Computed values

monoclinic Bi4Se3Te3 (Cm) / PET-MAD-S 1.6+D3(BJ) (machine-learned potential) / volume: 31.6 Å³ per atom
K2PbMoWO8 (R3m) / PBEsol / volume: 16.7 Å³ per atom